Calculations on Ta solute in ScAl in Pm-3m (chemical potentials bounded by the elemental phases or spontaneous vacancy formation, competing compounds not considered) with optB86b-vdW on r2SCAN geometries (remark: the same calculation in r2SCAN missed its lab check) yield an equilibrium E_a for Sc-vacancy-assisted diffusion from the ground-state site, Sc-rich of 4.49 eV and an Al-rich equilibrium activation enthalpy of diffusion via V_Sc, with its most stable site as the zero of energy of 1.79 eV.